First-principles data

The (010) surface of Ta3LiO8 (#15) (2 O termination above 2 O and Ta, from the bulk band edges) was studied in DFT (r2SCAN), where its CBM depth below vacuum equals 4.2 eV.

Within hybrid DFT (HSE06), the (100) surface of AgB2S4O16 (#2) (O termination above SO2, from the bulk band edges) is found to have a CBM depth below vacuum of 7.6 eV.

The (100) surface of Cd3ZnTe4 (P-43m) (ending in half a plane of Cd over 2 Te, from the bulk band edges) was studied in hybrid DFT (HSE06), where its CBM depth below vacuum equals 3.8 eV.

Within hybrid DFT (HSE06), the (0001) surface of Cr2PbK2O8 (#166) (K termination above 3 O, from the bulk band edges) is found to have a CBM depth below vacuum of 1.9 eV.

The (001) surface of CoBa2O4 (#62) (Ba termination above 2 O, from the bulk band edges) was studied in hybrid DFT (HSE06), where its CBM depth below vacuum equals 1.7 eV.

Within hybrid DFT (HSE06), the (011) surface of CrN (chromium nitride) (#71) (half a layer of N termination above Cr, from the bulk band edges) is found to have a CBM depth below vacuum of 5.3 eV.

The (010) surface of Ba2Si5N8 (#31) (Si termination above 2 N, from the bulk band edges) was studied in DFT (r2SCAN), where its CBM depth below vacuum equals 0.6 eV.

Within hybrid DFT (HSE06), the (100) surface of LaAsS3 (Pna21) (ending in S over S, from the bulk band edges) is found to have a CBM depth below vacuum of 4.0 eV.

Within hybrid DFT (HSE06), the (221) surface of VMg2BiO6 (#63) (half a layer of O termination above half a layer of O and O, from the bulk band edges) is found to have a CBM depth below vacuum of 3.2 eV.

Within hybrid DFT (HSE06), the (110) surface of PtN2 (platinum pernitride) (#205) (PtN2 (out of Pt2N2) termination above N, from the bulk band edges) is found to have a CBM depth below vacuum of 3.1 eV.

The (110) surface of Sn6SiO8 (#216) (2 Sn termination above O, from the bulk band edges) was studied in hybrid DFT (HSE06), where its CBM depth below vacuum equals 3.1 eV.

The (0001) surface of InSiS3 (#162) (3 S termination above Si, from the bulk band edges) was studied in r2SCAN+rVV10, where its CBM depth below vacuum equals 4.8 eV.

The (11-3) surface of ordered ZnTe0.5Se0.5 (#8) (Zn2TeSe termination above Zn2TeSe, from the bulk band edges) was studied in hybrid DFT (HSE06), where its CBM depth below vacuum equals 3.7 eV.

The (100) surface of Ba2OTe (#129) (Ba2OTe termination above Ba2OTe, from the bulk band edges) was studied in hybrid DFT (HSE06), where its CBM depth below vacuum equals 1.6 eV.

The (010) surface of ordered In0.5Ga0.5N (#26) (InN termination above Ga, from the bulk band edges) was studied in hybrid DFT (HSE06), where its CBM depth below vacuum equals 4.0 eV.

The (100) surface of C8H8DyNO9 (#2) (H (out of HO) termination above H, H, O (out of HO) and CH, from the bulk band edges) was studied in r2SCAN+rVV10 (remark: 4f levels left out), where its CBM depth below vacuum equals 2.7 eV.

The (100) surface of Al4BaO7 (#31) (half a layer of BaO termination above Al, from the bulk band edges) was studied in hybrid DFT (HSE06), where its CBM depth below vacuum equals 0.8 eV.

The (001) surface of ordered Hf0.875Zr0.125O2 (#2) (2 O termination above 2 Hf, 2 O, 2 O and HfZr, from the bulk band edges) was studied in DFT (r2SCAN), where its CBM depth below vacuum equals 2.4 eV.

The (100) surface of SrSiN2 (#14) (Sr termination above 2 N, from the bulk band edges) was studied in DFT (r2SCAN), where its CBM depth below vacuum equals -1.2 eV.

Within hybrid DFT (HSE06), the (10-12) surface of V2HfBaO8 (#164) (O termination above O, from the bulk band edges) is found to have a CBM depth below vacuum of 3.7 eV.

The (110) surface of Ba7B4S13 (#15) (half a layer of Ba2S2 termination above S, from the bulk band edges) was studied in hybrid DFT (HSE06), where its CBM depth below vacuum equals 2.8 eV.

Within DFT (r2SCAN), the (001) surface of MgH2Se2O8 (#14) (half a layer of Mg termination above O, from the bulk band edges) is found to have a CBM depth below vacuum of 4.8 eV.

The (010) surface of MnSr2Sb2 (#62) (MnSr2Sb2 termination above SrSb, from the bulk band edges) was studied in hybrid DFT (HSE06), where its CBM depth below vacuum equals 2.9 eV.

The (101) surface of InCu2BSe4 (#82) (Cu termination above Se, from the bulk band edges) was studied in DFT (r2SCAN), where its CBM depth below vacuum equals 4.2 eV.